[RS-DDH] calcite CaCO3 (R-3c), Si substituting for C, 1 in 8: calculated maximum bandgap in the neighbourhood of the Fermi energy = 8.288 eV, calculated energy gap between occupied and unoccupied states = 8.288 eV